| Formula | System | Theory | Remark | Activation barrier from the separately adsorbed reactants [eV] |
|---|---|---|---|---|
| cyclo[C(CH<sub>2</sub>CH<sub>3</sub>)(O)CHCHCHCH]* + O* → cyclo[C(CH<sub>2</sub>CH<sub>3</sub>)(O)CCHCHCH]* + OH* on Ru(10-15) | - | rev-vdW-DF2 | this method missed its lab check | 1.53 |
| the reaction N(CH3)2* + CH3OH* → HN(CH3)2* + CH3O* on Mo(110) | - | optB88-vdW//rev-vdW-DF2 | the same calculation in rev-vdW-DF2 missed its lab check | 0.41 |
| reaction cod* + O* → cyclo[CCH2CH2CHCHCH2CH2CH]* + OH* on Rh(211) | cod: 1,5-cyclooctadiene | RPBE//rev-vdW-DF2 | - | 1.48 |